half-Heusler LuPtSb(210) surface (space group F-43m) | r2SCAN+rVV10 | γ_surf 1.63 J/m²
MnSn2(110) surface (space group I4/mcm) | r2SCAN | γ_surf 0.68 J/m²
Hf2Fe3Si(11-20) surface (space group P63/mmc) | r2SCAN | γ_surf 2.54 J/m²
MnFe2Sn3(001) surface (space group Cmmm) | r2SCAN | γ_surf 1.01 J/m²
Li4Ti11O24 (space group P1), (001) surface | r2SCAN (remark: may be polar) | γ_surf 1.07 J/m²
Ni3N(11-21) surface (space group P6322), no spin | r2SCAN | γ_surf 1.73 J/m²
Sr3Ga2As4 (space group C2/c), (010) surface | r2SCAN+rVV10 | γ_surf 0.65 J/m²
beta-ZrSi (space group Cmcm), (101) surface | r2SCAN | γ_surf 1.63 J/m²
NiSi2P3(132) surface (space group Imm2), no spin | r2SCAN | γ_surf 1.00 J/m²
AgZn2InTe4(103) surface (space group I-4) | r2SCAN | γ_surf 0.37 J/m²
Mn5Ir(130) surface (space group Cmmm) | r2SCAN | γ_surf 2.02 J/m²
LaMn2P2(103) surface (space group I4/mmm) | r2SCAN | γ_surf 0.86 J/m²
Rb2Pb2O3 (space group I213), (100) surface, another cut | r2SCAN+rVV10 | γ_surf 0.69 J/m²
YCuOSe(102) surface (space group P4/nmm) | r2SCAN | γ_surf 0.67 J/m²
CoBe3(001) surface (space group P4/mmm) | r2SCAN | γ_surf 2.43 J/m²
L21 ScCu2In(111) surface | r2SCAN | γ_surf 1.54 J/m²
Co2ZnSi(210) surface (space group Fm-3m), no spin | PBEsol | γ_surf 2.33 J/m²
InNb2O6(001) surface (space group C2/m) | r2SCAN | γ_surf 0.46 J/m²
palmierite-type Pb3V2O8(11-20) surface | r2SCAN | γ_surf 0.36 J/m²
pyrochlore Lu2V2O7(331) surface | r2SCAN+U+rVV10 | γ_surf 1.40 J/m²
TmFe3Si2(11-21) surface (space group P6/mmm) | r2SCAN | γ_surf 2.03 J/m²
YSc2Mg2(010) surface (space group Cmcm) | r2SCAN | γ_surf 0.95 J/m²
AgBi3(010) surface (space group Imm2) | r2SCAN+D4 | γ_surf 0.36 J/m²
La3AlSe6(110) surface (space group Cmc21) | r2SCAN | γ_surf 0.48 J/m²
FeIr4 (space group I4/m), (101) surface | r2SCAN | γ_surf 2.87 J/m²
KCu3S2(310) surface (space group C2/m) | r2SCAN+rVV10 | γ_surf 0.55 J/m²
YSbSe3(001) surface (space group P21/m) | r2SCAN+rVV10 | γ_surf 0.14 J/m²
ZnGaSnBi3(015) surface (space group Imm2) | r2SCAN+rVV10 | γ_surf 0.51 J/m²
kappa-phase Zr9Mo4B(21-30) surface | r2SCAN | γ_surf 2.12 J/m²
NdSbO4(021) surface (space group C2/c) | r2SCAN | γ_surf 0.96 J/m²
LaIr3Ge2(10-11) surface (space group P6/mmm) | r2SCAN+rVV10 | γ_surf 1.74 J/m²
Ti3Rh2In3(10-10) surface (space group P-62m) | r2SCAN | γ_surf 1.49 J/m²